DFT results

orthorhombic NdZn3 [Pnma]; r²SCAN; first-neighbor distance r(Zn–Zn): 2.54 Å; Nd–Zn nearest-neighbor distance: 3.05 Å
trigonal CrPaSiO6 [P-31c]; r²SCAN+U; per-atom electron population of the occupied Cr(3d) states: 4.0; VBM-referenced center of mass of the occupied Cr 3d partial DOS: -2.46 eV; per-atom electron population of the occupied Pa(6d) states: 1.5; VBM-referenced center of mass of the occupied Pa 6d partial DOS: -4.27 eV; per-atom electron population of the occupied Pa(5f) states: 1.5; VBM-referenced center of mass of the occupied Pa 5f partial DOS: -2.33 eV